Calculated properties

When layered hexagonal (held flat) ZnO with Cd on 50% of the cation sites (stress-free, one quasi-random Zn24Cd24O48 cell) is calculated with r2SCAN+rVV10, the effective coordination number around Zn is 4.2, the d_mean(Zn), bond length is 2.040 Å, the effective coordination number around Cd is 4.8, the d_mean(Cd), bond length is 2.236 Å, the effective coordination number around O is 4.3 and the d_mean(O), bond length is 2.123 Å.
We ran r2SCAN+rVV10 on wurtzite Zn0.67Mg0.33O with Ce on 4.17% of the cation sites and compensating vacancies on 4.17% of the cation sites (stress-free, one quasi-random Zn28Mg16Ce2O48 cell) and found that its effective coordination number around Zn is 4.0, its d_mean(Zn), bond length is 1.970 Å, its effective coordination number around Mg is 4.0, its d_mean(Mg), bond length is 1.972 Å, its effective coordination number around Ce is 4.4 and its d_mean(Ce), bond length is 2.173 Å.
We ran r2SCAN+rVV10 on h-BN-like ZnO with 16.7% Cd substitution on the cation sublattice, layers constrained to be planar (0 GPa, Zn40Cd8O48 quasirandom supercell, single configuration) and found that its effective coordination number around Zn is 4.3, its d_mean(Zn), bond length is 2.027 Å, its effective coordination number around Cd is 4.8, its d_mean(Cd), bond length is 2.215 Å, its effective coordination number around O is 4.3 and its d_mean(O), bond length is 2.050 Å.
When Na and Ga co-doped wurtzite ZnO (16.7% and 16.7% of cation sites, respectively) (0 GPa, Zn32Na8Ga8O48 quasirandom supercell, single configuration) is calculated with r2SCAN+rVV10, the effective coordination number around Zn is 3.8, the d_mean(Zn), bond length is 1.961 Å, the effective coordination number around Na is 3.9, the d_mean(Na), bond length is 2.192 Å, the effective coordination number around Ga is 3.9 and the d_mean(Ga), bond length is 1.862 Å.
We ran r2SCAN+rVV10 on wurtzite ZnO doped with 50% Be on the cation sites (0 GPa, Zn24Be24O48 quasirandom supercell, single configuration) and found that its effective coordination number around Zn is 4.0, its d_mean(Zn), bond length is 1.941 Å, its effective coordination number around Be is 3.9, its d_mean(Be), bond length is 1.679 Å, its effective coordination number around O is 3.3 and its d_mean(O), bond length is 1.756 Å.
We ran r2SCAN+rVV10 on wurtzite ZnO with Be on 8.33% of the cation sites ((0001) film at 0% biaxial strain, one quasi-random Zn44Be4O48 cell) and found that its effective coordination number around Zn is 4.0, its d_mean(Zn), bond length is 1.964 Å, its effective coordination number around Be is 4.0, its d_mean(Be), bond length is 1.689 Å, its effective coordination number around O is 3.8 and its d_mean(O), bond length is 1.921 Å.
When h-BN-like ZnO with 25% Ca substitution on the cation sublattice, layers constrained to be planar (0 GPa, Zn36Ca12O48 quasirandom supercell, single configuration) is calculated with r2SCAN+rVV10, the effective coordination number around Zn is 4.2, the d_mean(Zn), bond length is 2.035 Å, the effective coordination number around Ca is 4.9, the d_mean(Ca), bond length is 2.239 Å, the effective coordination number around O is 4.2 and the d_mean(O), bond length is 2.075 Å.
When zinc blende ZnO doped with 41.7% Cd on the cation sites (0 GPa, Zn28Cd20O48 quasirandom supercell, single configuration) is calculated with r2SCAN+rVV10, the effective coordination number around Zn is 4.0, the d_mean(Zn), bond length is 1.973 Å, the effective coordination number around Cd is 4.0, the d_mean(Cd), bond length is 2.180 Å, the effective coordination number around O is 3.7 and the d_mean(O), bond length is 2.033 Å.
We ran r2SCAN+rVV10 on Sn-doped wurtzite Zn0.67Mg0.33O with Sn on 2.08% of cation sites and charge-compensating vacancies on 2.08% of cation sites (0 GPa, Zn30Mg16SnO48 quasirandom supercell, single configuration) and found that its effective coordination number around Zn is 4.0, its d_mean(Zn), bond length is 1.971 Å, its effective coordination number around Mg is 3.9, its d_mean(Mg), bond length is 1.961 Å, its effective coordination number around Sn is 4.9 and its d_mean(Sn), bond length is 2.030 Å.
We ran r2SCAN+rVV10 on Sn-doped wurtzite ZnO with Sn on 4.17% of cation sites and charge-compensating vacancies on 4.17% of cation sites (0 GPa, Zn44Sn2O48 quasirandom supercell, single configuration) and found that its effective coordination number around Zn is 4.0, its d_mean(Zn), bond length is 1.965 Å, its effective coordination number around Sn is 4.6, its d_mean(Sn), bond length is 2.023 Å, its effective coordination number around O is 3.8 and its d_mean(O), bond length is 1.969 Å.
When wurtzite ZnO doped with 41.7% Mg on the cation sites (0 GPa, Zn28Mg20O48 quasirandom supercell, single configuration) is calculated with r2SCAN+rVV10, the effective coordination number around Zn is 4.0, the d_mean(Zn), bond length is 1.972 Å, the effective coordination number around Mg is 4.0, the d_mean(Mg), bond length is 1.962 Å, the effective coordination number around O is 4.0 and the d_mean(O), bond length is 1.968 Å.
We ran r2SCAN+rVV10 on wurtzite ZnO with Al on 12.5% of the cation sites and compensating vacancies on 6.25% of the cation sites (stress-free, one quasi-random Zn39Al6O48 cell) and found that its effective coordination number around Zn is 3.9, its d_mean(Zn), bond length is 1.961 Å, its effective coordination number around Al is 4.0, its d_mean(Al), bond length is 1.781 Å, its effective coordination number around O is 3.6 and its d_mean(O), bond length is 1.924 Å.
When h-BN-like ZnO with 50% Mg substitution on the cation sublattice, layers constrained to be planar (lattice-matched in plane to wurtzite (0001), biaxially strained by -3%, one SQS supercell (Zn24Mg24O48)) is calculated with r2SCAN+rVV10, the effective coordination number around Zn is 3.1, the d_mean(Zn), bond length is 1.848 Å, the effective coordination number around Mg is 3.9, the d_mean(Mg), bond length is 1.904 Å, the effective coordination number around O is 3.5 and the d_mean(O), bond length is 1.875 Å.
We ran r2SCAN+rVV10 on Hf-doped wurtzite Zn0.67Mg0.33O with Hf on 2.08% of cation sites and charge-compensating vacancies on 2.08% of cation sites (0 GPa, Zn30Mg16HfO48 quasirandom supercell, single configuration) and found that its effective coordination number around Zn is 4.0, its d_mean(Zn), bond length is 1.971 Å, its effective coordination number around Mg is 4.0, its d_mean(Mg), bond length is 1.964 Å, its effective coordination number around Hf is 4.7 and its d_mean(Hf), bond length is 2.022 Å.
We ran r2SCAN+rVV10 on wurtzite Zn0.67Mg0.33O with S on 4.17% of the anion sites (stress-free, one quasi-random Zn32Mg16O46S2 cell) and found that its effective coordination number around Zn is 3.9, its d_mean(Zn), bond length is 1.981 Å, its effective coordination number around Mg is 4.0, its d_mean(Mg), bond length is 1.968 Å, its effective coordination number around O is 4.0 and its d_mean(O), bond length is 1.972 Å.